Calculated properties

We ran GLLB-SC on SnSi$_7$ [No. 121] (under 4 GPa pressure) and found that its calculated band gap is 0.69 eV. When CaAl$_3$Au$_4$ [No. 123] (cell parameters taken from CaMg$_3$Au$_4$) is calculated with r2SCAN+D3(BJ)+SOC, the calculated band gap is 0.00 eV.